Simulation summary

Ca2Zn3InGa4 (P-4m2) was studied in r2SCAN, where its states at the Fermi level equals 0.28 per eV per atom.

Within r2SCAN, Sn2In3 (R-3m) is found to have a states at the Fermi level of 0.49 per eV per atom.

Ag9Mg3Y2 (C222) was studied in r2SCAN, where its states at the Fermi level equals 0.48 per eV per atom.

BaYZn2Ge2 (P63/mmc) was studied in r2SCAN, where its states at the Fermi level equals 0.37 per eV per atom.

TaVAl (Imma) was studied in r2SCAN, where its states at the Fermi level equals 0.65 per eV per atom.

Hf5PdSb3 (P63/mcm) was studied in r2SCAN, where its states at the Fermi level equals 0.58 per eV per atom.

Np2NaF8 (C2/m) was studied in r²SCAN+U, where its states at the Fermi level equals 0.79 per eV per atom.

Within r2SCAN, Mg5Ag3In (P63/mcm) is found to have a states at the Fermi level of 0.27 per eV per atom.